DFT results

r2SCAN predicts that CaTl3 (Pm-3m) has an absorption of a small sphere in water (400 to 700 nm) of 17 μm²/μm³ and an absorption of a small sphere in water (700 to 1350 nm) of 1.6 μm²/μm³.
r2SCAN gives Mg3GaAl (#71) a states at the Fermi level of 0.32 per eV per atom.
r2SCAN predicts that Ir-193 Mossbauer data on MgIrGa (#187) has an isomer shift against Ir metal (Ir) of 0.04 mm/s.
r2SCAN predicts that Zr2VAgN (#123) has a permittivity at 633 nm (ε1) of 6.7 and a permittivity at 633 nm (ε2) of 21.
HSE06 gives MgMn2S4 (#141) a calculated band gap of 0.00 eV.
r2SCAN+U+rVV10 predicts that In2TiCl5 (#8) has a hole mass (at 19° from the normal to the ab plane) of 2.9 m_e, a hole mass (along b) of 8.2 m_e and a hole mass (at 19° from a) of 11 m_e.
HSE06 predicts that BaIn2As2 (#11) has a calculated least direct gap of 0.60 eV and a calculated band gap with spin-orbit coupling of 0.59 eV.
HSE06 gives Na2CaPbBr6 (R3) a calculated least direct gap of 4.84 eV, a calculated band gap with spin-orbit coupling of 4.00 eV and a calculated least direct gap with spin-orbit coupling of 4.04 eV.
r2SCAN predicts that RbKGa3 (#139) has a volume of 28.5 Å³ per atom.
r2SCAN gives Na3Sc3ZrS8 (#166) an electron density of states mass of 0.98 m_e, an effective density of conduction states at 300 K of 2.4e+19 per cm³, a distance to the next conduction band of 0.05 eV, a hole mass of 0.71 m_e, a hole density of states mass of 1.9 m_e and an effective density of valence states at 300 K of 6.5e+19 per cm³.
HSE06 gives Pb2InTaO6 (lead indium tantalate) (#12) a calculated band gap of 3.33 eV.
r2SCAN predicts that LiMgPdSn-type MnFeCoGa has an electrons per atom (filled shells, Ga 4s) of 1.3, a band centre from the Fermi level (filled shells, Ga 4s) of -7.57 eV, an electrons per atom (filled shells, Ga 4p) of 2.9 and a band centre from the Fermi level (filled shells, Ga 4p) of -3.71 eV.